{"formula": "C4 Hf1 Si1 Ti2", "sg": "P3m1, #156", "case": "-0.8% biaxial strain in the (0001) plane", "xc": "DFT (PBEsol)", "remark": "doubtful", "average electronic part of the relative permittivity": 18.17, "polarization-averaged long-wavelength refractive index": 4.263}
{"formula": "Mg1 P2", "sg": "I4_122, #98", "xc": "DFT (PBEsol)", "remark": "doubtful", "average electronic part of the relative permittivity": 9.140, "polarization-averaged long-wavelength refractive index": 3.023}
{"formula": "Cd1 K1 Na1 Te2", "sg": "I-4m2, #119", "xc": "DFT (PBEsol)", "remark": "doubtful", "average electronic part of the relative permittivity": 6.715, "polarization-averaged long-wavelength refractive index": 2.591}
{"formula": "Cd3 Mg1 S3 Se1", "sg": "P3m1, #156", "case": "at 1 GPa", "xc": "SG4", "remark": "doubtful", "average electronic part of the relative permittivity": 5.827, "polarization-averaged long-wavelength refractive index": 2.414}
{"formula": "Li2 Nb1 O6 Ta1", "sg": "P1, #1", "xc": "DFT (PBEsol)", "average electronic part of the relative permittivity": 4.029, "polarization-averaged long-wavelength refractive index": 2.007}
{"formula": "S6 Sb3 Sc1", "sg": "R-3, #148", "xc": "DFT (PBEsol)", "average electronic part of the relative permittivity": 11.18, "polarization-averaged long-wavelength refractive index": 3.344}
{"formula": "Ba1 Cd1 O1 Po1", "sg": "P6_3mc, #186", "case": "+2.25% biaxial strain in the (10-10) plane, other dimensions held", "xc": "r2SCAN meta-GGA", "remark": "doubtful", "average electronic part of the relative permittivity": 6.426, "polarization-averaged long-wavelength refractive index": 2.535}
{"formula": "S1 Se1 Tl1 Y1", "sg": "P-6m2, #187", "case": "-3.6% uniaxial strain along [0001]", "xc": "N12", "average electronic part of the relative permittivity": 7.491, "polarization-averaged long-wavelength refractive index": 2.737, "extraordinary minus ordinary refractive index": 0.071}
{"formula": "Mg5 Se6 Zn1", "sg": "Cm, #8", "xc": "DFT (PBEsol)", "average electronic part of the relative permittivity": 5.137, "polarization-averaged long-wavelength refractive index": 2.267}
{"formula": "Cl4 K2 O2 Ru1", "sg": "I4/mmm, #139", "xc": "r2SCAN meta-GGA", "average electronic part of the relative permittivity": 3.046, "polarization-averaged long-wavelength refractive index": 1.745}
{"formula": "ScGaZnO4", "sg": "R3m", "case": "on the lattice of InGaZnO4", "xc": "r2SCAN+D3(BJ)", "average electronic part of the relative permittivity": 4.081, "polarization-averaged long-wavelength refractive index": 2.020, "extraordinary minus ordinary refractive index": -0.026}
{"formula": "AgF2H", "sg": "P63/mmc", "xc": "DFT-LDA", "average electronic part of the relative permittivity": 2.507, "polarization-averaged long-wavelength refractive index": 1.583, "extraordinary minus ordinary refractive index": 0.011}